compound & symmetry & method & remark & E_f [eV atom⁻¹] & measured \\
\hline
monoclinic MgCa4SrS6 & C2/m & SevenNet-0+D3(BJ) (machine-learned potential) & - & -2.2 & - \\
Ru2CuAl3 & P4/mmm & DFT (r2SCAN) & - & -0.6 & - \\
cubic GaNiPdSc & F-43m & RPA@r2SCAN & - & -0.7 & - \\
HgIn4Sb4Te & R3m & PET-OMat-S (machine-learned potential) & - & -0.1 & - \\
orthorhombic Hg2Mg3S4Te & Imm2 & DFT (r2SCAN) & - & -1.0 & - \\
Cs4BeAs2 & R-3m & DFT (r2SCAN) & - & -0.6 & - \\
trigonal GaAl2Fe9 & P-3m1 & DFT (r2SCAN) & - & -0.2 & - \\
BaAl2HfO6 & R32 & SCAN & doubtful: it includes the strain energy of another functional's geometry & -3.2 & - \\
cubic AlCo2W & Fm-3m & hybrid DFT (HSE06) & doubtful: it includes the strain energy of another functional's geometry & -0.2 & - \\
monoclinic Ir2PtCuCo2Si6 & Pm & MS-PBEl & doubtful: it includes the strain energy of another functional's geometry & -0.3 & - \\
SrRhO6Br & P312 & DFT (r2SCAN) & doubtful: two programs disagree under PBEsol & -1.0 & - \\
CsCl-type iron monosilicide & - & revTPSS & - & -0.6 & FeSi (P213): formation enthalpy = -80.33 kJ/mol (298 K) \\
tetragonal Pd2FeMn & I4/mmm & DFT-PBEsol & not the ground state; doubtful: it relaxed to a cell whose proportions differ from the given one's by over 8% & 0.0 & - \\
rhombohedral NdGdO2 & R-3m & DFT-PBEsol & - & -3.0 & - \\
orthorhombic SnMg3Ag2Zr2 & Fmmm & DFT-PBEsol & - & -0.2 & - \\
rhombohedral CdPd3Mg4 & R-3m & optB86b-vdW & doubtful: it includes the strain energy of another functional's geometry & -0.6 & - \\
hexagonal Al2PtIrMg4 & P-6m2 & PET-OMAD-S (machine-learned potential) & - & -0.6 & - \\
tetragonal sodium hexafluorotantalate & P42/mcm & DFT (r2SCAN) & - & -3.5 & - \\
rhombohedral Sn4SSe2Te & R3m & hybrid DFT (HSE06) & - & -0.3 & - \\
orthorhombic AlZnMg6 & Amm2 & vdW-DF2 & doubtful: it includes the strain energy of another functional's geometry & 0.0 & - \\
rhombohedral SnHgSeTe & R3m & r2SCAN+rVV10 & - & -0.2 & - \\
trigonal Sc2H2FBr3 & P3m1 & DFT (LDA) & doubtful: it includes the strain energy of another functional's geometry & -2.1 & - \\
ScHfNi4Si2 & Amm2 & DFT (r2SCAN) & - & -0.7 & - \\
Ta8Ru3Cu5 & P4mm & MACE-MPA-0 (machine-learned potential) & - & -0.1 & - \\